GaAlAs2 [Pmn21]
functional: r2SCAN meta-GGA
volume: 22.8 Å³/atom

ordered PtReSe₀.₅Te₃.₅ [P3m1, no. 156]
functional: r²SCAN+rVV10
density: 9.486 g/cm³
mean distance to the nearest neighbour: 2.673 Å
lattice constant a: 3.689 Å
lattice constant c: 25.77 Å
mean distance from the Pt site to its 6 nearest neighbours: 2.698 Å